First-principles data

compound & space group & functional & result \\
\hline
CoLi₂GeS₄ & #7 & r2SCAN meta-GGA & occupied S 3p band centre relative to the VBM -2.54 eV \\
Cs2GeS4 & C2/m & r2SCAN+rVV10 & occupied S 3p band centre relative to the VBM -2.09 eV \\
Ag2CdSiTe3S & Cm & r2SCAN+rVV10 & occupied Te 5s band centre relative to the VBM -11.41 eV; Te 5p electron count per atom (filled states) 4.6; occupied Te 5p band centre relative to the VBM -2.80 eV; S 3p electron count per atom (filled states) 4.8; occupied S 3p band centre relative to the VBM -3.91 eV \\
GaScSr₂Te₅ & #36 & r2SCAN+rVV10 & occupied Te 5s band centre relative to the VBM -10.50 eV; Te 5p electron count per atom (filled states) 4.8; occupied Te 5p band centre relative to the VBM -1.98 eV \\
TiInCu₃Te₄ & #11 & r2SCAN+rVV10 & occupied Ti 3d band centre relative to the VBM -2.09 eV; Te 5s electron count per atom (filled states) 1.8; occupied Te 5s band centre relative to the VBM -11.53 eV; Te 5p electron count per atom (filled states) 4.5; occupied Te 5p band centre relative to the VBM -3.08 eV \\
ZrAgTlTe₃ & #11 & r2SCAN+rVV10 & occupied Zr 4d band centre relative to the VBM -2.81 eV; Te 5s electron count per atom (filled states) 1.8; occupied Te 5s band centre relative to the VBM -11.26 eV; Te 5p electron count per atom (filled states) 4.5; occupied Te 5p band centre relative to the VBM -2.67 eV \\
Ag2TeSe2S & Cc & r2SCAN+rVV10 & occupied Se 4p band centre relative to the VBM -3.08 eV; S 3p electron count per atom (filled states) 4.7; occupied S 3p band centre relative to the VBM -3.40 eV \\
Ag₃GdBr₆ & #5 & r2SCAN+rVV10 & occupied Br 4p band centre relative to the VBM -2.68 eV \\
Cr₂Tl₂TeSe₆ & #12 & r2SCAN+rVV10 & occupied Te 5s band centre relative to the VBM -11.97 eV; Te 5p electron count per atom (filled states) 3.2; Se 4p electron count per atom (filled states) 4.5; occupied Se 4p band centre relative to the VBM -3.25 eV \\
K2Ag2HfS4 & C222 & r2SCAN+rVV10 & occupied S 3p band centre relative to the VBM -2.37 eV \\
HgSiTe₃ & #12 & r2SCAN+rVV10 & occupied Te 5p band centre relative to the VBM -2.61 eV \\
LuFrTe₄ & #125 & r2SCAN+rVV10 & occupied Te 5p band centre relative to the VBM -3.20 eV \\
AgBiIn4S8 & R3m & r2SCAN meta-GGA & occupied In 5s band centre relative to the VBM -6.31 eV; In 5p electron count per atom (filled states) 1.5; S 3p electron count per atom (filled states) 4.7; occupied S 3p band centre relative to the VBM -2.59 eV \\
PbLi₂Cs₂Br₆ & #12 & r2SCAN+rVV10 & occupied Br 4p band centre relative to the VBM -1.40 eV \\
PbCs₆S₄ & #186 & r2SCAN+rVV10 & occupied S 3p band centre relative to the VBM -1.46 eV \\
CuLaTeS & #166 & r2SCAN+rVV10 & occupied Te 5s band centre relative to the VBM -11.43 eV; Te 5p electron count per atom (filled states) 4.7; occupied Te 5p band centre relative to the VBM -3.11 eV; S 3p electron count per atom (filled states) 4.6; occupied S 3p band centre relative to the VBM -2.95 eV \\
UMgBa₂Te₅ & #36 & r2SCAN+rVV10 & occupied Te 5s band centre relative to the VBM -10.46 eV; Te 5p electron count per atom (filled states) 4.9; occupied Te 5p band centre relative to the VBM -2.05 eV \\
Bi₃Ag₃GeS₈ & #166 & r2SCAN meta-GGA & occupied Ge 4s band centre relative to the VBM -9.79 eV; Ge 4p electron count per atom (filled states) 2.1; S 3p electron count per atom (filled states) 4.7; occupied S 3p band centre relative to the VBM -3.21 eV \\
MnTlCl₃ & #62 & r2SCAN+U & occupied Cl 3p band centre relative to the VBM -1.85 eV \\
LaSiP₃ & #33 & r2SCAN meta-GGA & occupied P 3p band centre relative to the VBM -2.87 eV \\
GdAgRb₂Cl₆ & #225 & r2SCAN+rVV10 & occupied Gd 4f band centre relative to the VBM -3.96 eV; Cl 3p electron count per atom (filled states) 5.6; occupied Cl 3p band centre relative to the VBM -2.50 eV \\
NpCsSe₂ & #194 & r2SCAN+rVV10 & occupied Se 4p band centre relative to the VBM -2.86 eV \\
Na2TlCrBr6 & R3 & r2SCAN+U+rVV10 & occupied Br 4p band centre relative to the VBM -1.78 eV \\
CuLaBaTeSe₂ & #62 & r2SCAN+rVV10 & occupied Se 4p band centre relative to the VBM -2.74 eV \\
SnBeK₂S₄ & #82 & r2SCAN+rVV10 & occupied S 3p band centre relative to the VBM -1.76 eV \\
MnBi₆Se₁₀ & #166 & r2SCAN+rVV10 & occupied Se 4p band centre relative to the VBM -2.57 eV \\
Ce2AtBr5 & Pm & r2SCAN+U & occupied Br 4p band centre relative to the VBM -2.46 eV \\
Ga₂NiCl₈ & #15 & r2SCAN+U+rVV10 & occupied Cl 3p band centre relative to the VBM -1.64 eV \\
Rb2Na3TlI6 & C2/m & r2SCAN+rVV10 & occupied I 5p band centre relative to the VBM -1.23 eV \\
ThAuNaTe₃ & #63 & r2SCAN+rVV10 & occupied Te 5s band centre relative to the VBM -10.92 eV; Te 5p electron count per atom (filled states) 4.5; occupied Te 5p band centre relative to the VBM -2.38 eV \\
BeCsSbTe₃ & #11 & r2SCAN+rVV10 & occupied Te 5s band centre relative to the VBM -10.78 eV; Te 5p electron count per atom (filled states) 4.5; occupied Te 5p band centre relative to the VBM -2.23 eV \\
NpHgRbTe₃ & #63 & r2SCAN+rVV10 & occupied Np 5f band centre relative to the VBM -0.88 eV; Te 5s electron count per atom (filled states) 1.8; occupied Te 5s band centre relative to the VBM -11.22 eV; Te 5p electron count per atom (filled states) 4.7; occupied Te 5p band centre relative to the VBM -2.48 eV \\